Relaxed structures from a DFT study of the reaction Zn(C2H5)2(g) → ZnC2H5* + C2H5* (dissociative adsorption; ZnC2H5 goes to the As atom and C2H5 to the In atom) at two bonded surface atoms (bare In and bare As) on clean InAs(110)

They can include metastable forms and reference structures, such as a clean host or a free molecule. Learned potentials proposed many of the starting structures, and made any amorphous part.

A slab (As30C4H22In30Zn), relaxed in r2SCAN+rVV10 with the first 24 atoms held:
87
Lattice="12.9031 0 0 0 12.1652 0 0 0 27.5" pbc="T T F"
H 0 1.01 6
H 4.301 1.01 6
H 8.602 1.01 6
H 0 7.093 6
H 4.301 7.093 6
H 8.602 7.093 6
H 2.151 3.679 6.18
H 6.452 3.679 6.18
H 10.753 3.679 6.18
H 2.151 9.761 6.18
H 6.452 9.761 6.18
H 10.753 9.761 6.18
In 0 0 7.429
In 4.301 0 7.429
In 8.602 0 7.429
As 2.151 4.562 7.429
As 6.452 4.562 7.429
As 10.753 4.562 7.429
In 0 6.083 7.429
In 4.301 6.083 7.429
In 8.602 6.083 7.429
As 2.151 10.645 7.429
As 6.452 10.645 7.429
As 10.753 10.645 7.429
In 2.15 2.952 9.54
In 6.452 2.953 9.539
In 10.751 2.953 9.539
In 2.15 9.031 9.534
In 6.452 9.033 9.537
In 10.752 9.033 9.537
As 4.302 1.43 9.605
As 8.602 1.43 9.602
As 12.902 1.43 9.604
As 0 7.509 9.603
As 4.301 7.509 9.603
As 8.602 7.507 9.609
As 2.15 4.422 11.738
As 6.45 4.426 11.734
As 10.752 4.426 11.734
In 0 5.956 11.707
In 4.3 5.956 11.706
In 8.601 5.961 11.721
As 2.15 10.532 11.715
As 6.454 10.521 11.727
As 10.751 10.52 11.727
In 4.306 12.06 11.721
In 8.602 12.058 11.715
In 12.898 12.06 11.72
As 4.303 7.508 13.832
As 12.9 7.509 13.832
As 0.007 1.433 13.875
As 4.293 1.432 13.876
As 8.602 1.453 13.852
As 8.601 7.509 13.866
In 2.15 9.028 13.908
In 6.45 9.038 13.945
In 10.752 9.039 13.946
In 2.15 2.983 13.994
In 6.442 2.973 13.979
In 10.762 2.975 13.98
In 8.599 11.64 15.531
In 8.604 5.544 15.578
In 0.002 5.622 15.635
In 4.304 5.618 15.632
In 4.333 11.611 15.558
In 12.867 11.613 15.557
As 2.148 10.334 16.237
As 2.152 4.286 16.293
As 6.446 4.266 16.289
As 10.762 4.269 16.291
As 6.475 10.324 16.275
As 10.725 10.326 16.275
H 4.659 7.876 16.983
H 12.511 7.887 16.989
Zn 2.137 7.761 17.55
C 0.207 7.608 17.868
C 4.065 7.598 17.866
H 4.329 6.565 18.137
H 12.838 6.58 18.148
H 0.046 9.58 18.795
H 4.253 9.562 18.8
C 4.493 8.519 19.022
C 12.702 8.54 19.023
H 5.569 8.468 19.208
H 11.627 8.5 19.22
H 0.315 8.275 19.949
H 3.983 8.255 19.951

A slab (As30C4H22In30Zn), relaxed in r2SCAN+rVV10 with the first 24 atoms held:
87
Lattice="12.9031 0 0 0 12.1652 0 0 0 27.5" pbc="T T F"
H 0 1.01 6
H 4.301 1.01 6
H 8.602 1.01 6
H 0 7.093 6
H 4.301 7.093 6
H 8.602 7.093 6
H 2.151 3.679 6.18
H 6.452 3.679 6.18
H 10.753 3.679 6.18
H 2.151 9.761 6.18
H 6.452 9.761 6.18
H 10.753 9.761 6.18
In 0 0 7.429
In 4.301 0 7.429
In 8.602 0 7.429
As 2.151 4.562 7.429
As 6.452 4.562 7.429
As 10.753 4.562 7.429
In 0 6.083 7.429
In 4.301 6.083 7.429
In 8.602 6.083 7.429
As 2.151 10.645 7.429
As 6.452 10.645 7.429
As 10.753 10.645 7.429
In 2.151 2.951 9.539
In 6.453 2.954 9.539
In 10.749 2.953 9.54
In 2.15 9.028 9.529
In 6.453 9.036 9.54
In 10.753 9.031 9.537
As 4.304 1.431 9.604
As 8.601 1.429 9.603
As 12.901 1.433 9.602
As 0 7.505 9.604
As 4.303 7.509 9.603
As 8.601 7.506 9.61
As 2.15 4.417 11.738
As 6.448 4.415 11.742
As 10.747 4.419 11.74
In 4.301 5.949 11.701
In 12.898 5.943 11.703
In 8.597 5.955 11.72
As 2.156 10.546 11.698
As 6.458 10.528 11.73
As 10.752 10.525 11.722
In 4.313 12.07 11.726
In 8.608 12.068 11.725
In 12.897 12.066 11.719
As 4.302 7.502 13.824
As 12.9 7.515 13.808
As 0.002 1.433 13.879
As 4.286 1.42 13.898
As 8.617 1.458 13.869
As 8.601 7.512 13.857
In 2.147 9.025 13.868
In 6.446 9.033 13.94
In 10.751 9.038 13.936
In 2.143 2.983 13.998
In 6.446 2.96 13.991
In 10.776 3 14.01
In 8.58 11.634 15.537
In 12.846 11.6 15.542
In 4.328 5.601 15.615
In 8.63 5.555 15.578
In 4.307 11.577 15.562
In 0.058 5.719 15.699
As 2.108 10.296 16.214
As 2.174 4.286 16.293
As 6.475 4.275 16.292
As 10.807 4.324 16.302
As 6.458 10.304 16.279
As 10.709 10.315 16.272
H 4.443 7.818 16.968
H 12.079 7.449 17.156
Zn 1.917 7.676 17.423
C 3.832 7.54 17.84
C 12.896 7.516 17.89
H 4.085 6.506 18.12
H 12.767 8.554 18.232
H 12.782 5.499 18.749
H 3.993 9.51 18.761
C 4.227 8.469 18.997
C 12.663 6.542 19.051
H 5.298 8.42 19.214
H 11.658 6.644 19.472
H 0.471 6.715 19.862
H 3.692 8.212 19.914

A slab (As30C4H22In30Zn), relaxed in r2SCAN+rVV10 with the first 24 atoms held:
87
Lattice="12.9031 0 0 0 12.1652 0 0 0 27.5" pbc="T T F"
H 0 1.01 6
H 4.301 1.01 6
H 8.602 1.01 6
H 0 7.093 6
H 4.301 7.093 6
H 8.602 7.093 6
H 2.151 3.679 6.18
H 6.452 3.679 6.18
H 10.753 3.679 6.18
H 2.151 9.761 6.18
H 6.452 9.761 6.18
H 10.753 9.761 6.18
In 0 0 7.429
In 4.301 0 7.429
In 8.602 0 7.429
As 2.151 4.562 7.429
As 6.452 4.562 7.429
As 10.753 4.562 7.429
In 0 6.083 7.429
In 4.301 6.083 7.429
In 8.602 6.083 7.429
As 2.151 10.645 7.429
As 6.452 10.645 7.429
As 10.753 10.645 7.429
In 2.153 2.949 9.534
In 6.45 2.949 9.535
In 10.753 2.952 9.538
In 2.146 9.034 9.54
In 6.455 9.034 9.538
In 10.752 9.035 9.539
As 0 1.428 9.606
As 4.301 1.425 9.602
As 8.603 1.429 9.607
As 4.301 7.515 9.601
As 8.604 7.509 9.605
As 12.901 7.509 9.606
As 2.152 4.436 11.723
As 6.451 4.436 11.725
As 10.753 4.432 11.733
In 0.001 5.968 11.719
In 4.301 5.972 11.709
In 8.603 5.967 11.717
As 2.144 10.515 11.73
As 6.457 10.516 11.727
As 10.752 10.513 11.731
In 4.3 12.037 11.705
In 8.605 12.052 11.72
In 12.899 12.051 11.719
As 4.3 1.402 13.835
As 4.301 7.558 13.83
As 0 1.426 13.869
As 8.598 1.425 13.873
In 2.166 2.937 13.928
In 6.434 2.939 13.932
As 0.013 7.52 13.862
As 8.593 7.525 13.857
In 10.75 2.952 13.956
In 10.756 9.039 13.96
In 2.15 9.082 13.984
In 6.453 9.082 13.979
In 4.301 5.614 15.534
In 12.887 5.549 15.558
In 8.616 5.556 15.554
In 0.005 11.617 15.573
In 8.598 11.614 15.576
In 4.304 11.738 15.708
As 2.167 4.263 16.223
As 6.438 4.27 16.227
As 10.749 4.243 16.285
As 2.155 10.343 16.306
As 6.448 10.335 16.303
As 10.754 10.328 16.281
H 5.171 1.415 17.073
H 3.364 1.334 17.211
C 4.309 1.491 17.753
H 3.411 6.578 17.974
H 5.193 6.568 18.009
Zn 4.276 3.427 18.195
C 4.289 6.422 18.614
H 4.443 11.684 18.749
C 4.445 0.59 18.982
C 4.268 5.052 19.286
H 4.278 7.247 19.334
H 5.377 0.795 19.512
H 3.628 0.761 19.686
H 3.38 4.975 19.923
H 5.13 4.964 19.956
